First-principles data

With PBE, we obtain for monoclinic La2Lu4O9 (C2/m, #12) a density of 8.58 g/cm3, an E_hull (compound itself excluded from the hull) of 61 meV atom⁻¹ and a cohesive energy of 6.98 eV/atom. With r2SCAN+rVV10, we obtain for monoclinic Hg2As3Cl (C2/c, #15) a density of 7.41 g/cm3, an E_hull (compound itself excluded from the hull) of -26 meV atom⁻¹ and a cohesive energy of 2.28 eV/atom. With r2SCAN, we obtain for cubic Ti6PtAuN2 (Fm-3m, #225) a density of 8.55 g/cm3, an E_hull (compound itself excluded from the hull) of 2 meV atom⁻¹ and a cohesive energy of 5.92 eV/atom. With PBE, we obtain for trigonal Gd6O7Se2 (P-3m1, #164) a density of 7.95 g/cm3, an E_hull (compound itself excluded from the hull) of 26 meV atom⁻¹ and a cohesive energy of 6.45 eV/atom. With r2SCAN, we obtain for orthorhombic BaCu2Ge2 (Pnma, #62) a density of 6.56 g/cm3, an E_hull (compound itself excluded from the hull) of 92 meV atom⁻¹, a cohesive energy of 3.80 eV/atom and a density of states at the Fermi level of 0.48 per eV per atom. Calculations on rhombohedral MgV5O6 (R-3m, #166) with r2SCAN+U yield a density of 5.24 g/cm3 and an E_hull (compound itself excluded from the hull) of 28 meV atom⁻¹. Calculations on monoclinic KGdGeSe4 (P21, #4) with r2SCAN+rVV10 yield a density of 4.91 g/cm3, an E_hull (compound itself excluded from the hull) of -20 meV atom⁻¹ and a cohesive energy of 4.17 eV/atom. Calculations on LaSiBO5 stillwellite (P3121, #152) with r2SCAN yield a density of 4.67 g/cm3, an E_hull (compound itself excluded from the hull) of -25 meV atom⁻¹ and a cohesive energy of 6.87 eV/atom. With r2SCAN, we obtain for TlAlF4 (C2/c) a density of 6.25 g/cm3, an E_hull (compound itself excluded from the hull) of -23 meV atom⁻¹ and a cohesive energy of 4.79 eV/atom. In experiments on TlAlF4 (tetragonal, P4/mmm), the density is 6.09 g/cm³. With PBE+U, we obtain for monoclinic CuCrF6 (P2/c, #13) a density of 3.94 g/cm3. Calculations on TaRu3C (Pm-3m) with PBE yield a density of 12.43 g/cm3, an E_hull (compound itself excluded from the hull) of 161 meV atom⁻¹, a cohesive energy of 7.33 eV/atom and a density of states at the Fermi level of 0.672 per eV per atom. With r2SCAN, we obtain for B2 LaMg (no spin) a density of 4.30 g/cm3, a cohesive energy of 2.95 eV/atom and a density of states at the Fermi level of 1.06 per eV per atom.